Crystal, Symmetry, System, Theory, Magnetic moment per atom [μB per atom], measured
BaGdSi4N7, P63mc, -, PBE+U, 0.54, -
MnPS3, C2/m, +1.5% uniaxial strain parallel to [010], r2SCAN+rVV10, 0.00, -
Co3IrSiGe, Pm, -, r²SCAN, 0.51, -
KNaFeF4, I4mm, +2% uniaxial strain parallel to [001], GGA-PBEsol, 0.00, -
MnAu, C2/m, -, GGA-PBEsol, 0.00, -
FePtPd6, P4/mmm, lattice parameters set to FePtNi6 values, LAK, 0.66, -
WMo2ReSe8, P-6m2, under biaxial strain of +2% in the (0001) plane, PBE+D3(BJ), 0.04, -
ordered Ba0.5Ca0.5CrO3, P4/mmm, ferromagnetic order, GGA-PBEsol, 0.39, -
Ni, Fm-3m, +1.6% uniaxial strain parallel to [001], LDA, 0.62, unstrained Ni (Fm-3m): saturation moment per atom 0.6 μB (bulk)
CrFeRh2, I4/mmm, -, r²SCAN, 1.32, -
FePt2Ni, P4/mmm, -, r²SCAN, 1.28, -
FeMn3Zn4, P4/mmm, -, GGA-PBEsol, 1.33, -